- beta-trisilicon tetranitride, sulfur incorporated on the nitrogen sublattice, N site, CN = 3 (Si), d_avg = 1.74 Å, M = 0 μB (q = -1), 1 μB (q = -2), metastable at q = -1: HISS (remark: it has rearranged away from the named sites; one charge is never the lowest (negative U); such values missed their lab check) spectral width of the emission at T = 0 K (h⁺ capture, initial q = -2) 0.51 eV
- FeB-type titanium monoboride, monocrystalline with (011) top facet, current flow along [01-1], zero surface specularity: r²SCAN + a Boltzmann size-effect model (remark: not checked against measurements; its bulk resistivity comes from a calculation that missed its lab check) thin-film resistivity at 295 K and 5 nm thickness 32.0 μΩ cm, thin-film resistivity at 295 K and 10 nm thickness 25.1 μΩ cm, thin-film resistivity at 295 K and 20 nm thickness 21.5 μΩ cm
- CH* on NiSi(010) (Ni/Si termination, cell with b < a < c): rev-vdW-DF2 (remark: this method missed its lab check) formation energy ΔE_f with respect to gaseous CH4 and H2 0.88 eV
- Zr(NMe2)4 adsorbed on Si(100)-(2×1), with one OH and one H on each dimer, and every OH on the same side of the row, coverage 0.85 per nm², reacted: ZrC8H25N4 (with H from the surface, on O): HSE06-D3//r²SCAN+rVV10 (remark: not checked against measurements; other products may be lower) reactive chemisorption energy, gas-phase reference (negative = exothermic) -2.83 eV